Calculated properties

formula, symmetry, system, method, remark, result, lab value
CoGaB₂O₆, R3̄, antiferromagnetic order between adjacent (0001) planes, PBEsol, -, maximum spin magnetic moment on a single atom 0.000 μ_B; E − E(FM start) -822.3 meV per Co atom, -
Ga2Al8P4Sb5As, C2, -, HSE06, -, calculated minimum direct band gap 1.406 eV, -
C₅H₁₂N₂S, P2₁/c, at a pressure of 1 GPa, r2SCAN+D3(BJ), without LO-TO splitting, maximum zone-center phonon frequency (no LO-TO splitting) 3354 cm^-1, -
Pd₃Si₄, R3̄m, "(0001) biaxial strain, ε = +1.2%", HLE17, -, N(E) within ~0.2 eV of EF 0.365 states/eV per atom, -
Zn₂MoO₄, C2/c, -, PBEsol, -, directional harmonic mean hole mass ⟨1/mh*⟩⁻¹ 0.309 mₑ, -
TiZrS₂Se₂, C2/m, constrained to the HfZrS₂Se₂ lattice, r2SCAN+D3(BJ), -, average nearest-neighbor distance 2.534 Å; average distance from the Ti site to its 6 nearest neighbors 2.520 Å, -
MnPd₂, Fmmm, -, r2SCAN, -, N(E) within ~0.4 eV of EF 0.388 states/eV per atom; maximum spin magnetic moment on a single atom 4.078 μ_B, "MnPd2 (orthorhombic, Pnma): ordered moment 4 μB (powder, for Mn, sample with 32 at% Mn, neutron diffraction)"
V₂Cu₃Ni₃, Pmmm, -, PET-OMat-S (machine-learned potential), -, GH 43.23 GPa; VRH-averaged elastic modulus E 118.9 GPa; ν (Hill average) 0.376; polycrystalline longitudinal elastic wave velocity vl 5.184 km s⁻¹; S-wave velocity of the polycrystalline material 2.315 km s⁻¹; θD from elastic constants 339.1 K, -
CaCuTe₂, P4/mmm, constrained to the CaAgTe₂ lattice, WC, -, calculated band gap Eg 0.00 eV, -
alpha-O, C2/m, at 4.5 GPa, rVV10, -, V/N 12.7 Å^3/atom, -
InAl5As3P3, P3m1, -, r2SCAN, -, bulk elastic modulus 79 GPa, -
YTiTa2O8, P2, -, HSE06, -, net magnetization 0.08 μB/atom, -